| compound | space group | method | refractive index at 589 nm (at 32° from b) | refractive index at 589 nm (at 58° from a) | refractive index at 589 nm (at 49° from a) |
|---|---|---|---|---|---|
| Fe2PaTiO6 | P1 | r²SCAN+U shifted to the HSE06 gap | 2.23 | 2.29 | 2.39 |